Simulation summary

Within DFT (r2SCAN), ZnBe$_2$Se$_3$ (space group P3m1, No. 156) is found to have an electronic permittivity by r2SCAN of 5.83. Tl$_2$GeS$_4$ (space group P2$_1$/c, No. 14) was studied in DFT (r2SCAN), where its electronic permittivity by r2SCAN equals 6.49. Within DFT (r2SCAN), Mg$_3$BeS$_4$ (space group P-43m, No. 215) is found to have an electronic permittivity by r2SCAN of 4.05. Within DFT (r2SCAN), Na$_4$Ba$_3$SrTi$_4$Ta$_4$O$_{24}$ (space group Cm, No. 8) is found to have an electronic permittivity by r2SCAN of 5.17.